Calculated properties

When Be-doped rock-salt MgO (4 Be replacing Mg in 16 formula units) ((111)-oriented film, +1% biaxial epitaxial strain, one SQS supercell, P1 symmetry, apc ≤ bpc ≤ cpc) is calculated with DFT-LDA (remark: the same calculation in r2SCAN+rVV10 missed its lab check; for one orientation of the dopants; r2SCAN+rVV10 missed a lab check of how strain shifts anatase's soft mode), the frequency of the a-polarised soft phonon is 381 1/cm, the soft phonon frequency for polarization along b is 381 1/cm, the frequency of the soft mode polarized along c is 441 1/cm, the proportion of the ionic dielectric response along a arising from the soft phonon is 0.17, the b-axis soft-mode contribution normalized to the b-axis ionic dielectric constant is 0.09 and the soft-mode fraction of the ionic dielectric constant along c is 0.08.
When anatase TiO2 with 1 Be for Ti and 1 O vacancy in 8 formula units (lowest arrangement found, stress-free, space group P1, the ideal anatase cell's axes a ≤ b) is calculated with GGA-PBEsol (remark: the same calculation in r2SCAN+rVV10 missed its lab check), the frequency of the a-polarised soft phonon is 237 1/cm, the soft phonon frequency for polarization along b is 200 1/cm, the frequency of the soft mode polarized along c is 411 1/cm, the proportion of the ionic dielectric response along a arising from the soft phonon is 0.09, the b-axis soft-mode contribution normalized to the b-axis ionic dielectric constant is 0.12 and the soft-mode fraction of the ionic dielectric constant along c is 0.29.
When perovskite SrTiO3:La,Al (1 La_Sr + 1 Al_Ti per 4 f.u.) (lowest arrangement found, (111) film at 0% biaxial strain, space group P1, pseudocubic axes a ≤ b ≤ c) is calculated with GGA-PBEsol (remark: the same calculation in r2SCAN+rVV10 missed its lab check; functionals disagree on how polar it is; for one orientation of the dopants; the cell is polar, so this may be a frozen ferroelectric's response; r2SCAN+rVV10 missed a lab check of how strain shifts anatase's soft mode; omits the quantum motion that keeps real SrTiO3 non-polar), the frequency of the a-polarised soft phonon is 88 1/cm, the soft phonon frequency for polarization along b is 93 1/cm, the frequency of the soft mode polarized along c is 145 1/cm, the proportion of the ionic dielectric response along a arising from the soft phonon is 0.26, the b-axis soft-mode contribution normalized to the b-axis ionic dielectric constant is 0.66 and the soft-mode fraction of the ionic dielectric constant along c is 0.13.
We ran DFT-LDA on anatase TiO2 with 1 Ge for Ti in 8 formula units (stress-free, space group P-42m, the ideal anatase cell's axes a ≤ b) (remark: the same calculation in r2SCAN+rVV10 missed its lab check) and found that its frequency of the a-polarised soft phonon is 258 1/cm, its soft phonon frequency for polarization along b is 258 1/cm, its frequency of the soft mode polarized along c is 353 1/cm, its proportion of the ionic dielectric response along a arising from the soft phonon is 0.43, its b-axis soft-mode contribution normalized to the b-axis ionic dielectric constant is 0.43 and its soft-mode fraction of the ionic dielectric constant along c is 0.51.
When a TiO2/GeO2 superlattice (rutile phase, (100) stacking) (fully relaxed P2/m cell, 5/1 cation-plane repeat, ideal rutile coordinate system) is calculated with r2SCAN+rVV10 (remark: this method missed its lab check; undoped rutile TiO2 comes out much too soft), the frequency of the a-polarised soft phonon is 202 1/cm, the soft phonon frequency for polarization along b is 150 1/cm, the frequency of the soft mode polarized along c is 81 1/cm, the proportion of the ionic dielectric response along a arising from the soft phonon is 0.33, the b-axis soft-mode contribution normalized to the b-axis ionic dielectric constant is 0.11 and the soft-mode fraction of the ionic dielectric constant along c is 0.19.
When rutile TiO2 with 2 Y for Ti and 1 O vacancy in 8 formula units (lowest arrangement found, (101) film clamped to the lattice of MoO2, space group P1, the ideal rutile cell's axes) is calculated with r2SCAN+rVV10 (remark: this method missed its lab check; r2SCAN+rVV10 missed a lab check of how strain shifts anatase's soft mode; undoped rutile TiO2 comes out much too soft), the frequency of the a-polarised soft phonon is 252 1/cm, the soft phonon frequency for polarization along b is 252 1/cm, the frequency of the soft mode polarized along c is 123 1/cm, the proportion of the ionic dielectric response along a arising from the soft phonon is 0.28, the b-axis soft-mode contribution normalized to the b-axis ionic dielectric constant is 0.31 and the soft-mode fraction of the ionic dielectric constant along c is 0.27.
When Lu-doped rutile TiO2 with 2 Lu replacing Ti and 1 O vacancy per 8 formula units (zero-stress geometry, most favorable configuration found, SG Imm2, directions from the ideal rutile cell, a ≤ b) is calculated with DFT-LDA (remark: the same calculation in r2SCAN+rVV10 missed its lab check; undoped rutile TiO2 comes out much too soft), the frequency of the a-polarised soft phonon is 222 1/cm, the soft phonon frequency for polarization along b is 222 1/cm, the frequency of the soft mode polarized along c is 132 1/cm, the proportion of the ionic dielectric response along a arising from the soft phonon is 0.13, the b-axis soft-mode contribution normalized to the b-axis ionic dielectric constant is 0.13 and the soft-mode fraction of the ionic dielectric constant along c is 0.10.
We ran DFT-LDA on Be-doped rutile TiO2 with 1 Be replacing Ti and 2 interstitial H per 16 formula units (lowest-energy configuration in the search, zero-stress geometry, symmetry P1, a ≤ b along the parent rutile axes) (remark: the same calculation in r2SCAN+rVV10 missed its lab check; the rutile cell is partly reconstructed; the rutile cell can't hold a distortion that may lower it; the cell is polar, so this may be a frozen ferroelectric's response; undoped rutile TiO2 comes out much too soft) and found that its frequency of the a-polarised soft phonon is 176 1/cm, its soft phonon frequency for polarization along b is 168 1/cm, its frequency of the soft mode polarized along c is 90 1/cm, its proportion of the ionic dielectric response along a arising from the soft phonon is 0.19, its b-axis soft-mode contribution normalized to the b-axis ionic dielectric constant is 0.49 and its soft-mode fraction of the ionic dielectric constant along c is 0.21.
When perovskite-phase SrTiO3 with 2 yttrium substituted for strontium and 1 strontium vacancy for every 8 formula units (lowest arrangement found, stress-free, space group Pmm2, pseudocubic axes a ≤ b ≤ c) is calculated with GGA-PBEsol (remark: the same calculation in r2SCAN+rVV10 missed its lab check; the cell is polar, so this may be a frozen ferroelectric's response; omits the quantum motion that keeps real SrTiO3 non-polar), the frequency of the a-polarised soft phonon is 89 1/cm, the soft phonon frequency for polarization along b is 90 1/cm, the frequency of the soft mode polarized along c is 158 1/cm, the proportion of the ionic dielectric response along a arising from the soft phonon is 0.21, the b-axis soft-mode contribution normalized to the b-axis ionic dielectric constant is 0.22 and the soft-mode fraction of the ionic dielectric constant along c is 0.13.
We ran DFT-LDA on rutile-type TiO2 (film orientation: (111), biaxial strain: -1%, space group: C2/m, axes: ideal rutile cell with a ≤ b) (remark: the same calculation in r2SCAN+rVV10 missed its lab check; r2SCAN+rVV10 missed a lab check of how strain shifts anatase's soft mode; undoped rutile TiO2 comes out much too soft) and found that its frequency of the a-polarised soft phonon is 93 1/cm, its soft phonon frequency for polarization along b is 93 1/cm, its frequency of the soft mode polarized along c is 93 1/cm, its proportion of the ionic dielectric response along a arising from the soft phonon is 0.12, its b-axis soft-mode contribution normalized to the b-axis ionic dielectric constant is 0.12 and its soft-mode fraction of the ionic dielectric constant along c is 0.19.
When rutile TiO2 ((100) film clamped to the lattice of RuO2, space group Pnn2, the ideal rutile cell's axes) is calculated with GGA-PBEsol (remark: the same calculation in r2SCAN+rVV10 missed its lab check; the cell is polar, so this may be a frozen ferroelectric's response; r2SCAN+rVV10 missed a lab check of how strain shifts anatase's soft mode; undoped rutile TiO2 comes out much too soft), the frequency of the a-polarised soft phonon is 166 1/cm, the soft phonon frequency for polarization along b is 175 1/cm, the frequency of the soft mode polarized along c is 230 1/cm, the proportion of the ionic dielectric response along a arising from the soft phonon is 0.90, the b-axis soft-mode contribution normalized to the b-axis ionic dielectric constant is 0.89 and the soft-mode fraction of the ionic dielectric constant along c is 0.96.
When RP Sr5Ti4O13 ((001) film at +1% biaxial strain, space group Cmc21, the ideal Ruddlesden-Popper cell's axes a ≤ b) is calculated with DFT-LDA (remark: the same calculation in r2SCAN+rVV10 missed its lab check; functionals disagree on how polar it is; the cell is polar, so this may be a frozen ferroelectric's response; its symmetry isn't settled; r2SCAN+rVV10 missed a lab check of how strain shifts anatase's soft mode), the frequency of the a-polarised soft phonon is 28 1/cm, the soft phonon frequency for polarization along b is 28 1/cm, the frequency of the soft mode polarized along c is 173 1/cm, the proportion of the ionic dielectric response along a arising from the soft phonon is 0.18, the b-axis soft-mode contribution normalized to the b-axis ionic dielectric constant is 0.18 and the soft-mode fraction of the ionic dielectric constant along c is 0.19.
We ran r2SCAN+rVV10 on rutile TiO2 with 2 Ga for Ti and 2 interstitial H in 8 formula units (lowest arrangement found, stress-free, space group P1, the ideal rutile cell's axes a ≤ b) (remark: this method missed its lab check; undoped rutile TiO2 comes out much too soft) and found that its frequency of the a-polarised soft phonon is 98 1/cm, its soft phonon frequency for polarization along b is 107 1/cm, its frequency of the soft mode polarized along c is 117 1/cm, its proportion of the ionic dielectric response along a arising from the soft phonon is 0.12, its b-axis soft-mode contribution normalized to the b-axis ionic dielectric constant is 0.30 and its soft-mode fraction of the ionic dielectric constant along c is 0.23.
When Al-doped rutile TiO2 with 1 Al replacing Ti and 1 interstitial H per 8 formula units (+2% biaxially strained (001) film, most favorable arrangement found, P1 structure, a ≤ b in the ideal rutile setting) is calculated with GGA-PBEsol (remark: the same calculation in r2SCAN+rVV10 missed its lab check; the cell is polar, so this may be a frozen ferroelectric's response; r2SCAN+rVV10 missed a lab check of how strain shifts anatase's soft mode; undoped rutile TiO2 comes out much too soft), the frequency of the a-polarised soft phonon is 161 1/cm, the soft phonon frequency for polarization along b is 111 1/cm, the frequency of the soft mode polarized along c is 90 1/cm, the proportion of the ionic dielectric response along a arising from the soft phonon is 0.41, the b-axis soft-mode contribution normalized to the b-axis ionic dielectric constant is 0.13 and the soft-mode fraction of the ionic dielectric constant along c is 0.48.
We ran r2SCAN+rVV10 on anatase TiO2:Ba,H (1 Ba replacing Ti, 2 interstitial H, 16-formula-unit cell) (lowest-energy configuration found, zero stress, space group C2, axes of the ideal anatase cell with a ≤ b) (remark: this method missed its lab check) and found that its frequency of the a-polarised soft phonon is 258 1/cm, its soft phonon frequency for polarization along b is 258 1/cm, its frequency of the soft mode polarized along c is 337 1/cm, its proportion of the ionic dielectric response along a arising from the soft phonon is 0.24, its b-axis soft-mode contribution normalized to the b-axis ionic dielectric constant is 0.24 and its soft-mode fraction of the ionic dielectric constant along c is 0.15.
We ran r2SCAN+rVV10 on an anatase TiO2 supercell of 12 formula units with 2 Ti replaced by Al and 1 O vacancy (one special quasirandom structure, stress-free, space group P1, axes of the ideal anatase cell ordered a ≤ b) (remark: this method missed its lab check) and found that its frequency of the a-polarised soft phonon is 284 1/cm, its soft phonon frequency for polarization along b is 121 1/cm, its frequency of the soft mode polarized along c is 430 1/cm, its proportion of the ionic dielectric response along a arising from the soft phonon is 0.12, its b-axis soft-mode contribution normalized to the b-axis ionic dielectric constant is 0.12 and its soft-mode fraction of the ionic dielectric constant along c is 0.10.
We ran DFT-LDA on anatase TiO2:Sc,Ta (2 Sc and 2 Ta at Ti sites, 8-formula-unit cell) (lowest-energy config. found, stress = 0, SG P-1, ideal anatase axes, a ≤ b) (remark: the same calculation in r2SCAN+rVV10 missed its lab check) and found that its frequency of the a-polarised soft phonon is 98 1/cm, its soft phonon frequency for polarization along b is 52 1/cm, its frequency of the soft mode polarized along c is 370 1/cm, its proportion of the ionic dielectric response along a arising from the soft phonon is 0.70, its b-axis soft-mode contribution normalized to the b-axis ionic dielectric constant is 0.20 and its soft-mode fraction of the ionic dielectric constant along c is 0.36.
When Gd-doped rutile TiO2 with 2 Gd replacing Ti and 1 O vacancy per 8 formula units (zero-stress geometry, most favorable configuration found, SG Imm2, directions from the ideal rutile cell, a ≤ b) is calculated with GGA-PBEsol (remark: the same calculation in r2SCAN+rVV10 missed its lab check; its symmetry isn't settled; undoped rutile TiO2 comes out much too soft), the frequency of the a-polarised soft phonon is 58 1/cm, the soft phonon frequency for polarization along b is 58 1/cm, the frequency of the soft mode polarized along c is 97 1/cm, the proportion of the ionic dielectric response along a arising from the soft phonon is 0.17, the b-axis soft-mode contribution normalized to the b-axis ionic dielectric constant is 0.17 and the soft-mode fraction of the ionic dielectric constant along c is 0.38.
We ran GGA-PBEsol on perovskite SrTiO3:Ca (4 Ca_Sr per 8 f.u.) (single quasirandom Pm structure, (110) thin film at a biaxial misfit strain of -2%, pseudocubic lattice parameters a ≤ b) (remark: the same calculation in r2SCAN+rVV10 missed its lab check; the perovskite cell's tilts and polarity may come from its cation order; for one orientation of the dopants; the cell is polar, so this may be a frozen ferroelectric's response; r2SCAN+rVV10 missed a lab check of how strain shifts anatase's soft mode; omits the quantum motion that keeps real SrTiO3 non-polar) and found that its frequency of the a-polarised soft phonon is 58 1/cm, its soft phonon frequency for polarization along b is 58 1/cm, its frequency of the soft mode polarized along c is 106 1/cm, its proportion of the ionic dielectric response along a arising from the soft phonon is 0.25, its b-axis soft-mode contribution normalized to the b-axis ionic dielectric constant is 0.13 and its soft-mode fraction of the ionic dielectric constant along c is 0.15.
We ran DFT-LDA on magnesium-doped anatase TiO2 (16 f.u. cell, 1 Ti → Mg, 1 additional Mg inserted interstitially) (lowest-energy configuration found, zero stress, space group Pmm2, ideal anatase axes a ≤ b) (remark: the same calculation in r2SCAN+rVV10 missed its lab check; the cell is polar, so this may be a frozen ferroelectric's response) and found that its frequency of the a-polarised soft phonon is 67 1/cm, its soft phonon frequency for polarization along b is 172 1/cm, its frequency of the soft mode polarized along c is 351 1/cm, its proportion of the ionic dielectric response along a arising from the soft phonon is 0.12, its b-axis soft-mode contribution normalized to the b-axis ionic dielectric constant is 0.19 and its soft-mode fraction of the ionic dielectric constant along c is 0.60.
When Al-doped rutile TiO2 with 2 Al replacing Ti and 1 O vacancy per 8 formula units (lowest-energy config. found, (110) film, ε_biaxial = -2%, SG Cm, ideal rutile axes a ≤ b) is calculated with r2SCAN+rVV10 (remark: this method missed its lab check; r2SCAN+rVV10 missed a lab check of how strain shifts anatase's soft mode; undoped rutile TiO2 comes out much too soft), the frequency of the a-polarised soft phonon is 276 1/cm, the soft phonon frequency for polarization along b is 276 1/cm, the frequency of the soft mode polarized along c is 199 1/cm, the proportion of the ionic dielectric response along a arising from the soft phonon is 0.17, the b-axis soft-mode contribution normalized to the b-axis ionic dielectric constant is 0.17 and the soft-mode fraction of the ionic dielectric constant along c is 0.16.
When rutile TiO2 with 1 Zr for Ti in 8 formula units ((110) film at -2% biaxial strain, space group Imm2, the ideal rutile cell's axes a ≤ b) is calculated with r2SCAN+rVV10 (remark: this method missed its lab check; for one orientation of the dopants; r2SCAN+rVV10 missed a lab check of how strain shifts anatase's soft mode; undoped rutile TiO2 comes out much too soft), the frequency of the a-polarised soft phonon is 110 1/cm, the soft phonon frequency for polarization along b is 110 1/cm, the frequency of the soft mode polarized along c is 208 1/cm, the proportion of the ionic dielectric response along a arising from the soft phonon is 0.15, the b-axis soft-mode contribution normalized to the b-axis ionic dielectric constant is 0.15 and the soft-mode fraction of the ionic dielectric constant along c is 0.90.
When a (110) superlattice of perovskite SrTiO3 and BaTiO3 (2 and 2 cation planes in turn, stress-free, space group Pc, pseudocubic axes a ≤ b) is calculated with DFT-LDA (remark: the same calculation in r2SCAN+rVV10 missed its lab check; the cell is polar, so this may be a frozen ferroelectric's response; omits the quantum motion that keeps real SrTiO3 non-polar), the frequency of the a-polarised soft phonon is 68 1/cm, the soft phonon frequency for polarization along b is 68 1/cm, the frequency of the soft mode polarized along c is 68 1/cm, the proportion of the ionic dielectric response along a arising from the soft phonon is 0.10, the b-axis soft-mode contribution normalized to the b-axis ionic dielectric constant is 0.10 and the soft-mode fraction of the ionic dielectric constant along c is 0.73.
We ran GGA-PBEsol on perovskite SrHfO3 with 1 Al for Hf and 1 F for O in 8 formula units (lowest arrangement found, stress-free, space group P1, pseudocubic axes a ≤ b ≤ c) (remark: the same calculation in r2SCAN+rVV10 missed its lab check) and found that its frequency of the a-polarised soft phonon is 179 1/cm, its soft phonon frequency for polarization along b is 201 1/cm, its frequency of the soft mode polarized along c is 183 1/cm, its proportion of the ionic dielectric response along a arising from the soft phonon is 0.08, its b-axis soft-mode contribution normalized to the b-axis ionic dielectric constant is 0.11 and its soft-mode fraction of the ionic dielectric constant along c is 0.12.
When anatase TiO2 with 2 Sc for Ti and 1 Mo for Ti in 8 formula units (lowest arrangement found, stress-free, space group Cm, the ideal anatase cell's axes a ≤ b) is calculated with GGA-PBEsol (remark: the same calculation in r2SCAN+rVV10 missed its lab check; the cell is polar, so this may be a frozen ferroelectric's response), the frequency of the a-polarised soft phonon is 33 1/cm, the soft phonon frequency for polarization along b is 53 1/cm, the frequency of the soft mode polarized along c is 305 1/cm, the proportion of the ionic dielectric response along a arising from the soft phonon is 0.70, the b-axis soft-mode contribution normalized to the b-axis ionic dielectric constant is 0.27 and the soft-mode fraction of the ionic dielectric constant along c is 0.26.
When rutile TiO2 with 1 Si for Ti in 8 formula units ((001) film at 0% biaxial strain, space group C2/m, the ideal rutile cell's axes a ≤ b) is calculated with r2SCAN+rVV10 (remark: this method missed its lab check; r2SCAN+rVV10 missed a lab check of how strain shifts anatase's soft mode; undoped rutile TiO2 comes out much too soft), the frequency of the a-polarised soft phonon is 171 1/cm, the soft phonon frequency for polarization along b is 171 1/cm, the frequency of the soft mode polarized along c is 125 1/cm, the proportion of the ionic dielectric response along a arising from the soft phonon is 0.24, the b-axis soft-mode contribution normalized to the b-axis ionic dielectric constant is 0.24 and the soft-mode fraction of the ionic dielectric constant along c is 0.37.
When the perovskite modification of PbTiO3 (equilibrium P4mm lattice, pseudocubic axes a, b, c from shortest to longest) is calculated with DFT-LDA (remark: the same calculation in r2SCAN+rVV10 missed its lab check; functionals give different forms of the perovskite cell; the cell is polar, so this may be a frozen ferroelectric's response), the frequency of the a-polarised soft phonon is 79 1/cm, the soft phonon frequency for polarization along b is 79 1/cm, the frequency of the soft mode polarized along c is 142 1/cm, the proportion of the ionic dielectric response along a arising from the soft phonon is 0.73, the b-axis soft-mode contribution normalized to the b-axis ionic dielectric constant is 0.73 and the soft-mode fraction of the ionic dielectric constant along c is 0.60.
We ran GGA-PBEsol on a (111) superlattice of rock-salt SrO and BaO (2 and 1 cation planes in turn, stress-free, space group P-3m1, pseudocubic axes a ≤ b ≤ c) (remark: the same calculation in r2SCAN+rVV10 missed its lab check) and found that its frequency of the a-polarised soft phonon is 152 1/cm, its soft phonon frequency for polarization along b is 152 1/cm, its frequency of the soft mode polarized along c is 152 1/cm, its proportion of the ionic dielectric response along a arising from the soft phonon is 0.13, its b-axis soft-mode contribution normalized to the b-axis ionic dielectric constant is 0.13 and its soft-mode fraction of the ionic dielectric constant along c is 0.13.
When the perovskite modification of RbTaO3 (stress-free, space group Pm-3m, pseudocubic axes a ≤ b ≤ c) is calculated with DFT-LDA (remark: the same calculation in r2SCAN+rVV10 missed its lab check; functionals disagree on whether it's polar; the soft mode is very sensitive to the pseudopotentials), the frequency of the a-polarised soft phonon is 42 1/cm, the soft phonon frequency for polarization along b is 38 1/cm, the frequency of the soft mode polarized along c is 38 1/cm, the proportion of the ionic dielectric response along a arising from the soft phonon is 0.98, the b-axis soft-mode contribution normalized to the b-axis ionic dielectric constant is 0.98 and the soft-mode fraction of the ionic dielectric constant along c is 0.98.
When RP Sr2TiO4 ((001) film clamped to the lattice of LaNiO3, space group I4/mmm, the ideal Ruddlesden-Popper cell's axes a ≤ b) is calculated with DFT-LDA (remark: the same calculation in r2SCAN+rVV10 missed its lab check; r2SCAN+rVV10 missed a lab check of how strain shifts anatase's soft mode), the frequency of the a-polarised soft phonon is 175 1/cm, the soft phonon frequency for polarization along b is 175 1/cm, the frequency of the soft mode polarized along c is 221 1/cm, the proportion of the ionic dielectric response along a arising from the soft phonon is 0.41, the b-axis soft-mode contribution normalized to the b-axis ionic dielectric constant is 0.41 and the soft-mode fraction of the ionic dielectric constant along c is 0.35.
When rutile-type TiO2 ((001) layer strained 25% of the way to a lattice match with WO2, symmetry I-4, ideal rutile parent-cell axes, a ≤ b) is calculated with DFT-LDA (remark: the same calculation in r2SCAN+rVV10 missed its lab check; its symmetry isn't settled; r2SCAN+rVV10 missed a lab check of how strain shifts anatase's soft mode; undoped rutile TiO2 comes out much too soft), the frequency of the a-polarised soft phonon is 104 1/cm, the soft phonon frequency for polarization along b is 104 1/cm, the frequency of the soft mode polarized along c is 104 1/cm, the proportion of the ionic dielectric response along a arising from the soft phonon is 0.26, the b-axis soft-mode contribution normalized to the b-axis ionic dielectric constant is 0.26 and the soft-mode fraction of the ionic dielectric constant along c is 0.99.
We ran DFT-LDA on perovskite SrTiO3 ((001) film clamped to the lattice of SrNbO3, space group Ima2, pseudocubic axes a ≤ b) (remark: the same calculation in r2SCAN+rVV10 missed its lab check; the cell is polar, so this may be a frozen ferroelectric's response; r2SCAN+rVV10 missed a lab check of how strain shifts anatase's soft mode; omits the quantum motion that keeps real SrTiO3 non-polar) and found that its frequency of the a-polarised soft phonon is 68 1/cm, its soft phonon frequency for polarization along b is 68 1/cm, its frequency of the soft mode polarized along c is 79 1/cm, its proportion of the ionic dielectric response along a arising from the soft phonon is 0.25, its b-axis soft-mode contribution normalized to the b-axis ionic dielectric constant is 0.25 and its soft-mode fraction of the ionic dielectric constant along c is 0.13.